| Compound | System | Method | Remark | Result |
|---|---|---|---|---|
| surface reaction Al(N(CH3)2)(acac)(ads) → Al(N(CH3)2)(ads) + acac(ads) on RuAl(110) with Al/Ru termination | acac: acetylacetonate | harmonic transition-state theory on RPBE//rev-vdW-DF2 | DFT didn't follow the whole path | log10 of the forward rate constant in s⁻¹ at 200 °C -2.5; log10 of the forward rate constant in s⁻¹ at 300 °C 0.1; log10 of the forward rate constant in s⁻¹ at 400 °C 2.0; log10 k_b (s⁻¹ per site, unit coverages) at 300 °C 8.3 |
| low quartz (silicon(IV) oxide) | hafnium on the silicon site paired with boron on the silicon site, charge 0, spin 1/2, about C1 symmetry, nucleus: Hf with 4 O at 1.90 to 2.03 Å, part of the defect, 2.03 Å from the atom with the most spin | hybrid DFT (HSE06) | the isotropic part lacks core polarization | ¹⁷⁷Hf Fermi contact hyperfine interaction -2.34 MHz; ¹⁷⁷Hf dipolar HFC A_dip (A∥ = A_iso + 2A_dip) 4.89 MHz |